| Formula | Case | Method | Remark | Hill bulk modulus, BH [GPa] | Hill average of the shear modulus, μH [GPa] |
|---|---|---|---|---|---|
| polar Pca2₁ phase of Hf0.5Zr0.5O2 with 18.8 cat.% Fe and compensating vacancies on 4.69% of O sites | stress-free, Hf13Zr13Fe6O61 SQS supercell, one configuration | r2SCAN+rVV10 | not checked against measurements; an electronic state is unsure | 194 | 88 |
| P21/c ZrO2 co-doped with 3.12% Al and 3.12% Sc on the cation sublattice, charge-compensated by vacancies on 1.56% of O sites | stress-free, Zr30AlScO63 SQS supercell, one configuration | r2SCAN+rVV10 | not checked against measurements | 179 | 92 |
| polar orthorhombic Hf0.5Zr0.5O2 containing Sn on 6.25% of cation sites and uncompensated V_O on 1.56% of O sites | stress-free, Hf15Zr15Sn2O63 SQS supercell, one configuration | HSE06 | not checked against measurements | 186 | 103 |
| Pca2_1 Hf0.5Zr0.5O2:(Y,Ti) with 12.5% Y and 6.25% Ti on the cation sublattice and 3.12% charge-compensating V_O on the O sublattice | stress-free, Hf13Zr13Y4Ti2O62 SQS supercell, one configuration | r2SCAN | not checked against measurements | 206 | 90 |
| polar Pca2₁ phase of Hf0.5Zr0.5O2 with 6.25 cat.% Ni and compensating vacancies on 3.12% of O sites | stress-free, Hf15Zr15Ni2O62 SQS supercell, one configuration | LDA | not checked against measurements; the gap is narrow, which makes responses unsure | 220 | 97 |
| yttrium and fluorine co-doped monoclinic Hf0.5Zr0.5O2 (P21/c) with cation-site and anion-site dopant fractions of 6.25% and 3.12% respectively | stress-free, Hf15Zr15Y2O62F2 SQS supercell, one configuration | r2SCAN+rVV10 | not checked against measurements | 178 | 94 |
| polar orthorhombic HfO2 containing Si on 6.25% of cation sites and uncompensated V_O on 1.56% of O sites | stress-free, Hf30Si2O63 SQS supercell, one configuration | PBEsol | not checked against measurements | 199 | 93 |
| polar orthorhombic (Pca21) Hf0.5Zr0.5O2 with Al on 6.25% of the cation sites and W on 3.12% of the cation sites | stress-free, Zr15Hf14Al2WO64 SQS supercell, one configuration | r2SCAN | not checked against measurements; uncertain, as one strain is very soft | 172 | 89 |
| Sn-doped t-HfO2 (P42/nmc, 37.5% Sn on cation sites) | stress-free, Hf20Sn12O64 SQS supercell, one configuration | r2SCAN+rVV10 | not checked against measurements; the tetragonal cell is distorted, and is tetragonal only on average | 186 | 65 |
| Pca2_1 HfO2:(La,Gd) with 3.12% La and 3.12% Gd on the cation sublattice and 1.56% charge-compensating V_O on the O sublattice | stress-free, Hf30LaGdO63 SQS supercell, one configuration | LDA | not checked against measurements | 221 | 110 |
| monoclinic P21/c ZrO2 co-doped with Al (9.38%) and V (9.38%) on the cation sublattice | stress-free, Zr26Al3V3O64 SQS supercell, one configuration | r2SCAN+rVV10 | not checked against measurements | 190 | 80 |
| polar Pca2₁ phase of Hf0.5Zr0.5O2 with 12.5 cat.% Bi and compensating vacancies on 3.12% of O sites | stress-free, Hf14Zr14Bi4O62 SQS supercell, one configuration | r2SCAN | not checked against measurements | 168 | 80 |
| polar orthorhombic (Pca21) HfO2 with Ce on 12.5% of the cation sites, with the dopants clustered on neighbouring sites | stress-free, Hf28Ce4O64 cell | r2SCAN | not checked against measurements | 212 | 106 |
| polar orthorhombic HfO2 with Ti substituting for 18.8% of the cations | stress-free, Hf26Ti6O64 SQS supercell, one configuration | HSE06 | not checked against measurements; uncertain, as one strain is very soft | 76 | 66 |
| HfO2 in the polar orthorhombic Pca2_1 structure with Mo replacing 6.25% of the cations and 3.12% of the cation sites left empty for charge compensation | stress-free, Hf29Mo2O64 SQS supercell, one configuration | LDA | not checked against measurements | 212 | 109 |
| Pca2_1 Hf0.5Zr0.5O2:(Al,Sc) with 3.12% Al and 3.12% Sc on the cation sublattice and 1.56% charge-compensating V_O on the O sublattice | stress-free, Hf15Zr15AlScO63 SQS supercell, one configuration | LDA | not checked against measurements | 219 | 105 |